Computed values

NiRhSn4 [I4/mcm] by r²SCAN → N_3d(EF) of Ni in states/(eV·Ni atom) 0.56, N_4d(EF) of Rh in states/(eV·Rh atom) 0.38, N_5s(EF) of Sn in states/(eV·Sn atom) 0.066, N_5p(EF) of Sn in states/(eV·Sn atom) 0.23
Mo2NiPt8 [C2/m] by r²SCAN → N_4d(EF) of Mo in states/(eV·Mo atom) 1.13, N_3d(EF) of Ni in states/(eV·Ni atom) 0.98, N_5d(EF) of Pt in states/(eV·Pt atom) 0.72